* the reaction SiH2Cl* → SiHCl* + H* on Mo(110): rev-vdW-DF2 length of the breaking Si-H bond in the transition state 1.85 angstrom, magnitude of the TS imaginary frequency with the slab atoms held fixed 381 cm⁻¹, net atomic Bader charges summed over the adsorbate in the transition state -0.63 e, zero-point energy contribution to the forward activation barrier -0.04 eV
* SiH₃Cl(ads) → SiH₂Cl(ads) + H(ads) on TiSi₂(111) (C54 phase, Si termination, Si precoverage 8.8 nm⁻²), periodic surface cell of 1.36 square nanometres: rev-vdW-DF2 length of the breaking Si-H bond in the transition state 1.79 angstrom, magnitude of the TS imaginary frequency with the slab atoms held fixed 299 cm⁻¹, net atomic Bader charges summed over the adsorbate in the transition state -0.29 e, zero-point energy contribution to the forward activation barrier -0.10 eV
* dissociation of adsorbed SiH₂F into SiHF* and H* on Si-terminated Mo₅Si₃(110): rev-vdW-DF2 (remark: the barrier may be too low, as DFT didn't follow the whole path) length of the breaking Si-H bond in the transition state 1.82 angstrom, magnitude of the TS imaginary frequency with the slab atoms held fixed 71 cm⁻¹, net atomic Bader charges summed over the adsorbate in the transition state -0.20 e, zero-point energy contribution to the forward activation barrier -0.06 eV
* the reaction SiH2I2* → SiHI2* + H* on Si-terminated tetragonal MoSi2(112) precovered with 12.1 O per nm², 1.24 nm² cell: rev-vdW-DF2 (remark: the layer has a lower arrangement that the search missed; the surface itself rearranges; may include a further rebuilding of the surface) length of the breaking Si-H bond in the transition state 1.93 angstrom, magnitude of the TS imaginary frequency with the slab atoms held fixed 359 cm⁻¹, net atomic Bader charges summed over the adsorbate in the transition state -0.30 e, zero-point energy contribution to the forward activation barrier -0.11 eV
* SiH₂I₂(ads) → SiHI₂(ads) + H(ads) on Si-terminated IrSi(011) (axes b < a < c): rev-vdW-DF2 (remark: it probably has a faster way to split) length of the breaking Si-H bond in the transition state 1.57 angstrom, magnitude of the TS imaginary frequency with the slab atoms held fixed 65 cm⁻¹, net atomic Bader charges summed over the adsorbate in the transition state 0.09 e, zero-point energy contribution to the forward activation barrier -0.02 eV
* the reaction SiH4* → SiH3* + H* on Co/Si-terminated CoSi(100) precovered with 8.5 Cl per nm², 1.17 nm² cell: rev-vdW-DF2 (remark: the surface itself rearranges) length of the breaking Si-H bond in the transition state 2.22 angstrom, magnitude of the TS imaginary frequency with the slab atoms held fixed 513 cm⁻¹, net atomic Bader charges summed over the adsorbate in the transition state 0.04 e, zero-point energy contribution to the forward activation barrier -0.02 eV
* surface step SiH₃OH(ads) → SiH₂OH(ads) + H(ads) on CsCl-structured RuSi(110) with mixed Ru/Si termination: rev-vdW-DF2 (remark: it probably has a faster way to split) length of the breaking Si-H bond in the transition state 3.27 angstrom, magnitude of the TS imaginary frequency with the slab atoms held fixed 471 cm⁻¹, net atomic Bader charges summed over the adsorbate in the transition state 0.07 e, zero-point energy contribution to the forward activation barrier -0.07 eV
* the reaction cyclo[CH(SiH)CHCHCHCH]* → cyclo[CH(Si)CHCHCHCH]* + H* on Ni-terminated δ-Ni2Si(100) (axes b < a < c): rev-vdW-DF2 length of the breaking Si-H bond in the transition state 2.21 angstrom, magnitude of the TS imaginary frequency with the slab atoms held fixed 399 cm⁻¹, net atomic Bader charges summed over the adsorbate in the transition state 0.02 e, zero-point energy contribution to the forward activation barrier -0.05 eV
* surface reaction SiH₄_ads + Br_ads → SiH₃_ads + HBr_ads on Si-terminated tetragonal WSi₂(112): rev-vdW-DF2 length of the breaking Si-H bond in the transition state 1.80 angstrom, hydrogen-bromine distance in the activated complex (bond being formed) 1.86 angstrom, magnitude of the TS imaginary frequency with the slab atoms held fixed 622 cm⁻¹, net atomic Bader charges summed over the adsorbate in the transition state -0.34 e, zero-point energy contribution to the forward activation barrier -0.09 eV
* reaction SiH₄* + I* → SiH₃* + HI* on Si-terminated NbSi₂(101̄2): rev-vdW-DF2 (remark: a lower path, on which other bonds change too, may exist) length of the breaking Si-H bond in the transition state 2.53 angstrom, hydrogen-iodine distance in the activated complex (bond being formed) 1.90 angstrom, magnitude of the TS imaginary frequency with the slab atoms held fixed 505 cm⁻¹, net atomic Bader charges summed over the adsorbate in the transition state -0.64 e, zero-point energy contribution to the forward activation barrier -0.12 eV
* dissociation of SiH₃N(C(CH₃)(NCH₃))(CH₃)* into SiH₂N(C(CH₃)(NCH₃))(CH₃)* and H* on Cu(111): rev-vdW-DF2 (remark: it probably has a faster way to split) length of the breaking Si-H bond in the transition state 1.92 angstrom, magnitude of the TS imaginary frequency with the slab atoms held fixed 508 cm⁻¹, net atomic Bader charges summed over the adsorbate in the transition state -0.15 e, zero-point energy contribution to the forward activation barrier -0.06 eV
* SiH₄(ads) → SiH₃(ads) + H(ads) on Si-terminated PtSi(011) (axes b < a < c): rev-vdW-DF2 length of the breaking Si-H bond in the transition state 1.69 angstrom, magnitude of the TS imaginary frequency with the slab atoms held fixed 330 cm⁻¹, net atomic Bader charges summed over the adsorbate in the transition state -0.16 e, zero-point energy contribution to the forward activation barrier -0.04 eV